{"compound": "a rearranged form of amorphous SiO2 with OH, after adsorbing 0.7 HCl per nm²", "system": "1.45 nm² cell", "method": "r²SCAN+rVV10", "remark": "a rebuilt layer, which a real surface needn't reach; from a provisional projection; one patch of a glass that a learned potential made", "mean H-O ICOHP for added H bonded to 1 O [eV]": -9.27, "mean ICOBI per H–O bond, added H with 1 O neighbors": 0.75}
{"compound": "initially bare tetragonal SrTiO3(001), TiO2-ended, after adsorbing 7.4 HF per nm²", "system": "1.21 nm² cell", "method": "r²SCAN+rVV10", "remark": "a rebuilt layer, which a real surface needn't reach; from a provisional projection", "mean H-O ICOHP for added H bonded to 1 O [eV]": -9.16, "mean ICOBI per H–O bond, added H with 1 O neighbors": 0.75}
{"compound": "initially bare α-Al₂O₃(1-102) slab carrying 8.2 adsorbed HF per nm²", "system": "surface unit cell of 1.22 nm²", "method": "r²SCAN+rVV10", "remark": "from a provisional projection", "mean H-O ICOHP for added H bonded to 1 O [eV]": -9.03, "mean ICOBI per H–O bond, added H with 1 O neighbors": 0.74}
{"compound": "pristine rutile SnO₂(110) after adsorption of 4.7 HBr/nm²", "system": "surface unit cell of 1.29 nm²", "method": "r²SCAN+rVV10", "remark": "from a provisional projection; sensitive to the slab's thickness", "mean H-O ICOHP for added H bonded to 1 O [eV]": -8.84, "mean ICOBI per H–O bond, added H with 1 O neighbors": 0.72}